Compound, Symmetry, Case, Theory, Remark, Result
Tl₃AsO₃, "R3m, no. 160", -, MACE-MPA-0 (machine-learned potential), -, lowest zone-center optical phonon frequency (negative if imaginary) -46.16 cm^-1
Ba2PdH6, Cmce, -, PET-MAD-S 1.6 (machine-learned potential), -, lowest zone-center optical phonon frequency (negative if imaginary) 56.81 cm^-1
Li₂BiPF₁₂, "P1̄, no. 2", -, PET-MAD-S 1.6 (machine-learned potential), -, lowest zone-center optical phonon frequency (negative if imaginary) 68.93 cm^-1
CdSiN2, R3m, -, PBEsol, -, lowest zone-center optical phonon frequency (negative if imaginary) 114.5 cm^-1
WMoS₄, "Pm, no. 6", -, PBE+D3(BJ), -, "lowest zone-center optical phonon frequency (negative if imaginary) 148.8 cm^-1; average ε_∞ 12.39; n_avg (long-wavelength limit, mean over directions) 3.521"
InB₄Sb₅, "Cm, no. 8", -, PET-OMat-S (machine-learned potential), -, lowest zone-center optical phonon frequency (negative if imaginary) 43.27 cm^-1
MoP, P-6m2, "+2.4% biaxial strain in the (0001) plane, other dimensions held", SevenNet-l3i5 (machine-learned potential), -, lowest zone-center optical phonon frequency (negative if imaginary) 289.2 cm^-1
Zn₂NBr, "P3m1, no. 156", in the Zn₂NI lattice, vdW-DF-cx, -, lowest zone-center optical phonon frequency (negative if imaginary) 70.19 cm^-1
RbB₂C₆, "Amm2, no. 38", -, PET-OMat-S (machine-learned potential), -, lowest zone-center optical phonon frequency (negative if imaginary) -74.05 cm^-1
AlBNSb, "P6̄m2, no. 187", in the AlBNAs lattice, rVV10, doubtful: it relaxed to a cell whose proportions differ from the given one's by over 8%, lowest zone-center optical phonon frequency (negative if imaginary) -359.8 cm^-1
Ga2AlP3, Imm2, -, PBEsol, -, "lowest zone-center optical phonon frequency (negative if imaginary) 99.89 cm^-1; average ε_∞ 9.815; n_avg (long-wavelength limit, mean over directions) 3.133"
Al2CS, R3m, "+1% uniaxial strain along [1-100], other dimensions held", PBE, -, lowest zone-center optical phonon frequency (negative if imaginary) 146.9 cm^-1